DFT results

[CCSD(T)//ωB97X-D3(BJ)] gaseous W(CO)2(PH3), name: dicarbonyl(phosphine)tungsten (remark: not checked against measurements; a ground state's spin is unsure): adiabatic ionization energy = 7.19 eV
[r2SCAN-D4//ωB97X-D3(BJ)] gaseous PHMe2, name: dimethylphosphine (remark: not checked against measurements): adiabatic ionization energy = 8.03 eV
[ωB97M-V//ωB97X-D3(BJ)] gaseous PFBr2, name: dibromofluorophosphine (remark: not checked against measurements): adiabatic ionization energy = 9.80 eV, adiabatic electron affinity = 1.43 eV, anion vertical detachment energy = 3.75 eV
[ωB97M-V//ωB97X-D3(BJ)] gaseous TaCl3(dmp), name: trichloro(3-dimethylaminopropyl)tantalum (remark: not checked against measurements): adiabatic ionization energy = 6.17 eV
[ωB97M-V//ωB97X-D3(BJ)] gaseous CrOCl, name: chlorooxochromium (remark: not checked against measurements; a ground state's spin is unsure): adiabatic ionization energy = 9.29 eV
[r2SCAN-D4//ωB97X-D3(BJ)] gaseous i-C3F7OCH3, name: heptafluoroisopropyl methyl ether: adiabatic ionization energy = 10.31 eV
[PBE0-D3(BJ)//ωB97X-D3(BJ)] gaseous HfCp, name: (cyclopentadienyl)hafnium (remark: not checked against measurements; a ground state's spin is unsure): adiabatic ionization energy = 5.90 eV
[PBE0-D3(BJ)//ωB97X-D3(BJ)] gaseous AlO2, name: aluminium dioxide (remark: not checked against measurements; a ground state's spin is unsure): adiabatic ionization energy (the cation is rearranged) = 9.95 eV
[PBE0-D3(BJ)//ωB97X-D3(BJ)] gaseous Mo(cod), name: (1,5-cyclooctadiene)molybdenum (remark: not checked against measurements; a ground state's spin is unsure): adiabatic ionization energy = 6.16 eV, adiabatic electron affinity = 0.49 eV, anion vertical detachment energy = 0.46 eV
[CCSD(T)//ωB97X-D3(BJ)] gaseous CHI3, name: triiodomethane (remark: not checked against measurements): adiabatic ionization energy (the cation is rearranged) = 9.07 eV, vertical electron affinity = 0.92 eV, adiabatic electron affinity = 1.52 eV, anion vertical detachment energy = 2.31 eV
[CCSD(T)//ωB97X-D3(BJ)] gaseous SF2, name: sulfur difluoride: adiabatic ionization energy = 10.03 eV, adiabatic electron affinity = 1.46 eV
[PBE0-D3(BJ)//ωB97X-D3(BJ)] gaseous Se(iPr)2, name: diisopropylselenium (remark: not checked against measurements): adiabatic ionization energy = 7.74 eV
[B2GP-PLYP-D3(BJ)//ωB97X-D3(BJ)] gaseous c-C3F6O, name: hexafluoropropylene oxide (remark: not checked against measurements): adiabatic ionization energy (the cation is rearranged) = 10.61 eV, adiabatic electron affinity (the anion is rearranged) = 1.89 eV, anion vertical detachment energy (the anion is rearranged) = 5.02 eV
[B2GP-PLYP-D3(BJ)//ωB97X-D3(BJ)] gaseous CF2I2, name: difluorodiiodomethane (remark: not checked against measurements): adiabatic ionization energy (the cation is rearranged) = 9.44 eV, vertical electron affinity = 0.69 eV, adiabatic electron affinity = 1.69 eV, anion vertical detachment energy = 2.63 eV
[ωB97M-V//ωB97X-D3(BJ)] gaseous WCl5(OH2), name: aquapentachlorotungsten (remark: not checked against measurements; a structure keeps a stray imaginary mode): adiabatic ionization energy = 8.42 eV
[ωB97M-V//ωB97X-D3(BJ)] gaseous CI4, name: tetraiodomethane (remark: not checked against measurements): adiabatic ionization energy (the cation is rearranged) = 8.98 eV, vertical electron affinity = 1.47 eV, adiabatic electron affinity = 2.07 eV, anion vertical detachment energy = 2.17 eV